## free-standing rutile (P42/mnm) TiO2(110) slab with 3 cation layers, clean slab
r²SCAN+rVV10 results
remark: not checked against measurements
σ_surf along the 2.95 Å cell vector (tension-positive convention): 1.22 N/m
surface stress σs perpendicular to the 2.95 Å cell vector (negative if compressive): -0.83 N/m
magnitude of the surface stress fxy (x along the 2.95 Å cell edge): 0.01 N/m